## silanol-terminated SiO2 (α-cristobalite, (101) face) with 4.9 single ≡Si–OH sites per nm², C atom (in C3H7AlO; bonded to 3 H and C; one of 2 alike) of the adsorbed product of the step O-AlMe(OiPr)* + H → O-Al(OiPr)* + CH4 (earlier: AlMe2(OiPr) monomer binds at O-H and loses Me as CH4), 0.61 nm⁻² coverage
HSE06 ΔSCF on r2SCAN+rVV10 geometries results
remark: its lab check passed, but had no case like this; the product may have lower forms
C 1s XPS peak position on a binding-energy scale zeroed at the adsorbate-free surface's vacuum level and calibrated with one measured line: 289.95 eV